Computed values

low-density a-InGaZnO4 model with ρ = 5.53 g·cm⁻³, Zn atom (bonded to 4 O at 1.92 to 1.98 Å), sample 4, generated by quenching, no defect introduced by LAK on r²SCAN geometries (remark: such values missed their lab check; a learned potential made the glass) → C_Q(⁶⁷Zn) 16.5 MHz
Si0.5Ge0.5(100)-(2×1) with H-capped dimers (one H per dimer atom) and adsorbed NF3, associative (non-dissociative) adsorption at 0.82 nm⁻² by r²SCAN+rVV10 (remark: one random arrangement of the alloy; at best metastable, as a reacted form is lower in r2SCAN+rVV10) → deformation energy of the surface 0.00 eV, adsorbate preparation energy 0.00 eV, ΔE_int of the deformed adsorbate and slab -0.18 eV, E_c^nl contribution to E_ads -0.14 eV, ΔE_ZPE on adsorption 0.01 eV, top harmonic vibrational wavenumber of the adsorbate 1037 cm⁻¹
amorphous SiO2 with 4.1 OH per nm², reaction [C7H17NO2Si]H* + MoO2Cl2 → [C7H17NO2Si]MoO2Cl* + HCl at a full inhibitor layer of (3-aminopropyl)triethoxysilane (bound by APTES + H* → SiC7H18NO2* + C2H6O; 1.4 per nm²), 1.45 nm² cell, gas at 10 Pa by transition-state theory on rev-vdW-DF2//r²SCAN+rVV10 (remark: not checked against measurements; one patch of a glass that a learned potential made; the slab has a lower form; with estimated vibrations) → log10 of the forward rate constant from the adsorbed state (s⁻¹) at 400 °C 5.2
wurtzite AlN with Ca on 12.5% of the cation sites and Hf on 12.5% of the cation sites, stress-free, one quasi-random Al36Ca6Hf6N48 cell, uniform polarization reversal through the layered hexagonal structure by r²SCAN+rVV10 → mean displacement of the anion sublattice relative to the cation sublattice 1.118 Å, mean effective charge of an anion over its switching displacement -3.02 e